First-principles data

Within GGA-PBEsol, the S_N defect in trigonal ordered Ta0.5Nb0.5N (P-3m1, #164) (12.5% S-doped) is found to have an electronic DOS in a window of about ±0.4 eV centered on the Fermi energy of 0.326 states/eV per atom.
the tetragonal In5Co (100) surface (I4/mcm, #140) (d_slab = 3.5 Å) was studied in GGA-PBEsol (remark: doubtful), where its electronic DOS in a window of about ±0.4 eV centered on the Fermi energy equals 0.758 states/eV per atom.
Within LDA, B4AlSbP2As2 (Imm2) is found to have an electronic DOS in a window of about ±0.4 eV centered on the Fermi energy of 0.119 states/eV per atom.
Ni2SeS3 (P-3m1) was studied in r²SCAN, where its electronic DOS in a window of about ±0.4 eV centered on the Fermi energy equals 0.395 states/eV per atom.
The Al_Sn defect in hexagonal SnMn3Ge2 (P6/mmm, #191) (1/6 substitution) was studied in AM05, where its electronic DOS in a window of about ±0.4 eV centered on the Fermi energy equals 0.659 states/eV per atom, its degree of spin polarisation around EF equals -9.52 %, its cell spin magnetic moment equals 35.4 μB and its largest atomic spin magnetic moment equals 2.285 μB.
orthorhombic In4AuBa2Ge3 (C222, #21) was studied in optPBE-vdW, where its electronic DOS in a window of about ±0.4 eV centered on the Fermi energy equals 0.409 states/eV per atom.
rhombohedral Co3U (R-3m, #166) was studied in SG4, where its electronic DOS in a window of about ±0.4 eV centered on the Fermi energy equals 1.588 states/eV per atom.
The Cu_Ga⁰ defect in orthorhombic AlGaCuHf (Pmmm, #47) (calculated in a cell of 32 atoms) was studied in r²SCAN, where its electronic DOS in a window of about ±0.4 eV centered on the Fermi energy equals 0.376 states/eV per atom.
orthorhombic ZrIBr2 (Cmcm, #63) was studied in optPBE-vdW (remark: doubtful: the cells may differ in a second way, such as a distortion that only some of them made, so their differences needn't come from the stated change), where its electronic DOS in a window of about ±0.4 eV centered on the Fermi energy equals 0.681 states/eV per atom.
The V_Au⁰ defect in rhombohedral AuBa2Si (R3m, #160) (calculated in a cell of 28 atoms) was studied in r²SCAN, where its electronic DOS in a window of about ±0.4 eV centered on the Fermi energy equals 0.647 states/eV per atom.
Within GGA-PBEsol, tetragonal Co2La2GeSi (P4mm, #99) is found to have an electronic DOS in a window of about ±0.4 eV centered on the Fermi energy of 0.729 states/eV per atom, a degree of spin polarisation around EF of 12.57 %, a polycrystalline shear modulus in the Voigt-Reuss-Hill approximation of 32.75 GPa, a Young's modulus E in the Hill approximation of 83.65 GPa, an elastic tensor component C11 of 140.7 GPa and an elastic tensor component C12 of 36.42 GPa.
The Ru_In defect in phi-In2Ag (I4/mcm, #140) (6.25% Ru-doped) was studied in WC, where its electronic DOS in a window of about ±0.4 eV centered on the Fermi energy equals 0.432 states/eV per atom.
ZrRhGe (Pnma) was studied in GGA-PBEsol, where its electronic DOS in a window of about ±0.4 eV centered on the Fermi energy equals 0.639 states/eV per atom.
tetragonal bismuth oxytelluride (I4/mmm, #139) was studied in GGA-PBEsol, where its electronic DOS in a window of about ±0.4 eV centered on the Fermi energy equals 0.074 states/eV per atom.
Within HSE, orthorhombic Cu2PdSi (Fmmm, #69) is found to have an electronic DOS in a window of about ±0.4 eV centered on the Fermi energy of 0.233 states/eV per atom.
Within LDA, the Co_Pt defect (site 3 of 4) in tetragonal PdPt9Ti2 (P4/mmm, #123) (1/18 substitution) is found to have an electronic DOS in a window of about ±0.4 eV centered on the Fermi energy of 0.817 states/eV per atom, a degree of spin polarisation around EF of -5.85 % and a largest atomic spin magnetic moment of 1.093 μB.